First-principles data

β-Si3N4(0001) with NH2 and NH coverages of 6.0 and 6.0 nm⁻², band of the N-H stretch of hydrogen-bonded NH2 bonded to Si (the lower in wavenumber of 2 such; one mode per cell) at the reacting site after the step N-Hf(NH2)(NMe2)2* + NH3 → N-Hf(NH2)2(NMe2)* + HNMe2 (earlier: Hf(NMe2)4 binds at N-H and loses NMe2 as HNMe2, then NH3 replaces the grafted group's NMe2 with NH2, releasing HNMe2), 1.5 nm² surface cell by rev-vdW-DF2 (remark: the product may have lower forms) => mean internuclear distance r of the bonds taking part in the stretch 1.031 angstrom
(101) surface of α-cristobalite SiO2 with 4.9 Q³ silanols/nm², band of the O-H stretch of weakly hydrogen-bonded OH bonded to Si (one mode per cell) at the reacting site before the step O-Hf(C5H5)(OH)2* + H2O → O-Hf(OH)3* + CpH (earlier: HfCp(NMe2)3 binds at O-H and loses NMe2 as HNMe2, then H2O replaces the grafted group's NMe2 with OH, releasing HNMe2 (twice)), 1.6 nm² surface cell by DFT (PBEsol) => mean internuclear distance r of the bonds taking part in the stretch 0.986 angstrom